DFT results

Formula & Symmetry & Case & Theory & Remark & Electron effective mass [m_e] & observed \\
\hline
Tl3ClBr2 & P-6m2, hexagonal & - & PBE & - & 0.25 & - \\
HfSi3O8 & C2, monoclinic & - & WC & - & 0.71 & - \\
hexagonal Y2O3 & P-3m1, trigonal & - & PBE & - & 0.80 & - \\
TlCuO & P4322 & - & PBEsol & - & 0.66 & - \\
ordered Ga0.2Sc0.8N & R-3m, rhombohedral & - & PBEsol & - & 0.30 & - \\
Rb2Ca2Cl5Br & Cmmm, orthorhombic & on the lattice of Cs2Ca2Cl5Br & PBEsol & - & 0.41 & - \\
ordered MoSe0.5S1.5 & P3m1, trigonal & - & rev-vdW-DF2 & doubtful & 0.60 & - \\
α-quartz SiO2 & P3221, trigonal & - & PBEsol & - & 0.50 & SiO2 (amorphous): electron mass = 0.5 m_e (film, tunnelling effective mass, thermally grown thin oxide, Fowler-Nordheim tunnelling) \\
Ge2SiN4 & Pm, monoclinic & +3.6% shear strain between [001] and [010] & PBE & - & 0.35 & - \\
Ag3Bi2ScSe6 & P-3m1 & - & PBE & - & 0.14 & - \\
Ge2SeTe & - & sheet & LDA & doubtful & 0.35 & - \\
Cd4SnSiO8 & F-43m, cubic & - & LAK & - & 0.23 & - \\
ScAlGa2O6 & R3, rhombohedral & - & LDA (VWN) & - & 0.38 & - \\
HfGe3O8 & C2/m, monoclinic & on the lattice of TiGe3O8 & mBJ & - & 0.39 & - \\
21R-SiC & - & - & GFN1-xTB (tight binding) & - & 0.57 & SiC (phase not stated): electron mass = 0.6 m_e \\
TlAuSnF6 & P3m1, trigonal & - & AM05 & - & 1.57 & - \\